Simulation summary

* triclinic Cd3 S1 Se1 Te4 Zn3 [P1], periodic 2/2 multilayer: r²SCAN mean distance from Se to its 4 nearest neighbours 2.632 Å
* Cu2As2SeS [Pmc21], 1 + 1 superlattice: r²SCAN mean distance from Se to its 4 nearest neighbours 2.410 Å
* Mg3ZnSe2S2 [Cmm2], 1 + 1 superlattice: HSE06 mean distance from Se to its 4 nearest neighbours 2.529 Å
* monoclinic Hg2 In1 Li1 S2 Se2 [C2], periodic 1/1 multilayer: r²SCAN mean distance from Se to its 4 nearest neighbours 2.613 Å, mean distance from S to its 4 nearest neighbours 2.524 Å
* monoclinic Cu4 Ge1 S3 Se3 Ti1 [Cm], periodic 1/1 multilayer: r²SCAN mean distance from Se to its 4 nearest neighbours 2.414 Å, mean distance from S to its 4 nearest neighbours 2.292 Å
* Cu3AsSe2S2 [Cmm2], 1 + 1 superlattice: r²SCAN mean distance from Se to its 4 nearest neighbours 2.407 Å
* monoclinic Cr2 Se4 Ti1 [C2/m]: r²SCAN mean distance from Se to its 4 nearest neighbours 2.588 Å
* monoclinic Nb4 S1 Se1 Te4 [P2/m], periodic 2/2 multilayer: r²SCAN mean distance from Se to its 4 nearest neighbours 2.677 Å, mean distance from S to its 4 nearest neighbours 2.562 Å
* monoclinic Ge2 Hg2 S1 Se1 [P2₁/m], periodic 2/2 multilayer: PBEsol (remark: doubtful: the cells may differ in a second way, such as a distortion that only some of them made, so their differences needn't come from the stated change) mean distance from Se to its 4 nearest neighbours 2.691 Å
* monoclinic Cu1 Ga1 Hg2 S2 Se2 [Cm], periodic 2/2 multilayer: r²SCAN mean distance from Se to its 4 nearest neighbours 2.549 Å, mean distance from S to its 4 nearest neighbours 2.446 Å
* monoclinic Ag1 Cd1 Cu1 S2 Se2 Sn1 [C2], periodic 1/1 multilayer: r²SCAN mean distance from Se to its 4 nearest neighbours 2.582 Å, mean distance from S to its 4 nearest neighbours 2.458 Å
* AgInSeS [Pc], 2 + 2 superlattice: r²SCAN mean distance from Se to its 4 nearest neighbours 2.651 Å, mean distance from S to its 4 nearest neighbours 2.531 Å